DFT results

Q: What does HSE06-D3(BJ) give for the band of the O-H stretch of weakly hydrogen-bonded OH bonded to Si (the lower in wavenumber of 2 such; 2 modes per cell) at the reacting site before the step O-H* + SiMe3(NMe2) → O-SiMe3* + HNMe2 on α-cristobalite SiO2(101) with 4.9 single silanols per nm² (1.6 nm² cell) (remark: not checked against measurements)?
A: The integrated IR absorption intensity per cell, polarised along the surface normal is 45 km/mol.